Simulation summary

r2SCAN meta-GGA gives cubic Nb₆PtSn [Pm3̄, no. 200] a unscreened plasma energy of free electrons of 3.04 eV, a lowest plasmon of 20.02 eV, a plasmonic quality −ε1/ε2 at 633 nm of 0.20, a sunlight absorbed by an opaque piece of 34 %, a daylight through a 10 nm film of 14 % and a mean interband ε2 from 800 to 2500 nm of 58. r2SCAN meta-GGA gives orthorhombic Sc₂Ni₃Rh₃ [Pmmm, no. 47] (remark: metallic, and in good metals electrons carry most of the heat) a bulk over shear modulus of 2.44, a longitudinal sound speed of 5.57 km/s, a transverse sound speed of 2.87 km/s, a mean sound speed of 3.21 km/s, a Debye temperature of 399 K and a minimum lattice thermal conductivity of 1.1 W/(m K). r2SCAN+U+rVV10 gives Zn2MnI6 [C2/m] a hole density of states mass of 2.2 m_e, an effective density of valence states at 300 K of 8e+19 per cm³ and a distance to the next valence band of its spin of 0.74 eV. r2SCAN meta-GGA gives tetragonal LaIrGeO [P4/nmm, no. 129] a bulk modulus of 101 GPa. r2SCAN meta-GGA predicts that monoclinic Mg₂Pd₃Au₄ [C2/m, no. 12] has a permittivity at 633 nm (ε1) of -7.2 and a permittivity at 633 nm (ε2) of 14. r2SCAN meta-GGA predicts that orthorhombic ScMg₂Sn₃ [Cmmm, no. 65] has a resistivity times mean free path along worst axis of 15.7 ×10⁻¹⁶ Ω m². r2SCAN meta-GGA gives tetragonal SrCu₂Ge₂ [P4/nmm, no. 129] a mean Bader basin volume (Sr) of 17.8 Å³, a mean Bader basin volume (Cu) of 15.9 Å³ and a mean Bader basin volume (Ge) of 21.2 Å³. r2SCAN+rVV10 predicts that hexagonal CmBr₂ [P6₃/mmc, no. 194] has a calculated least direct gap of 0.73 eV. r2SCAN+rVV10 gives Ba2HfSe3S [Immm] an electron density of states mass of 0.87 m_e, an effective density of conduction states at 300 K of 2e+19 per cm³, a distance to the next conduction band of 0.77 eV, a hole mass of 0.87 m_e, a hole density of states mass of 2.3 m_e and an effective density of valence states at 300 K of 8.5e+19 per cm³. r2SCAN meta-GGA gives Ca2Au3In5 [Cmc21] a resistivity times mean free path along worst axis of 43.7 ×10⁻¹⁶ Ω m². r2SCAN meta-GGA predicts that hexagonal Sc₃Ru₃As₂P [P6̄2m, no. 189] has a plasma frequency of 3.96 eV, a rms Fermi velocity of 5.63 ×10⁵ m/s, a resistivity times mean free path of 18.4 ×10⁻¹⁶ Ω m², a lowest plasma frequency of 1.33 eV, a highest plasma frequency of 6.59 eV and a resistivity times mean free path along best axis of 6.84 ×10⁻¹⁶ Ω m². r2SCAN meta-GGA gives SrCu2GeP [I4mm] an electrons per atom (filled shells, P 3p) of 4.2 and a band centre from the Fermi level (filled shells, P 3p) of -3.93 eV.